Calculated properties

revTPSS predicts that Si2GeC in P-4m2 (remark: doubtful: it includes the strain energy of another functional's geometry) has an E_mix (ref. SiC and SiGe, both F-43m) of 424.4 meV per atom.

DFT (PBEsol) gives Si4GeC3 in No. 215 an E_mix (ref. SiC and SiGe, both F-43m) of 391.3 meV per atom.